Calculated properties

According to r2SCAN+rVV10, CsCdIrBr6 (P312) has a Vzz at the Ir nucleus of 1.38 ×10²¹ V/m², a quadrupole asymmetry parameter for iridium of 0.00, an Ir quadrupolar coupling constant CQ (absolute value) of 27.2 MHz and a highest nuclear quadrupole resonance frequency of iridium of 13.6 MHz. According to r2SCAN+SOC, iron zinc germanide (Fe14ZnGe) (No. 65) has an orbital magnetic moment of zinc with spins along c of -0.003 Bohr magnetons and an orbital moment μL of Zn for b-axis magnetisation of -0.003 Bohr magnetons. According to r2SCAN+rVV10, HfSiS(001) on top of Cu3VS4(100) (remark: this method failed a lab check: work of separation) has an ideal work of separation of 0.38 J/m^2. At the r2SCAN+rVV10 shifted to the HSE06 gap level, Ag2SiF7 (No. 15) shows a coefficient of direct absorption for 589 nm light of 15 per μm. At the r2SCAN level, Hf2Mo intermetallic (No. 139) shows a Vzz at the Hf nucleus of 1.62 ×10²¹ V/m², a quadrupole asymmetry parameter for hafnium of 0.00, a Hf quadrupolar coupling constant CQ (absolute value) of 132 MHz and a highest nuclear quadrupole resonance frequency of hafnium of 28.2 MHz. According to r2SCAN+rVV10, Al-terminated V2AlC(0001) covered by Bi(0001) has an adhesion work (no more than twice the surface energy of the metal) of 0.51 J/m^2. According to r2SCAN+rVV10, thallium mercury indium bromide (TlHg2InBr8) (No. 2) has a Vzz at the Hg nucleus of -33.3 ×10²¹ V/m², a quadrupole asymmetry parameter for mercury of 0.56, a Hg quadrupolar coupling constant CQ (absolute value) of 312 MHz and a highest nuclear quadrupole resonance frequency of mercury of 164 MHz. According to r2SCAN with hybrid band edges, amorphous Nb0.8Hf0.2O1.75N0.44 in contact with GaN (remark: a learned potential made the glass; this method missed its lab check) has a valence band discontinuity (barrier for holes) of -0.001 eV.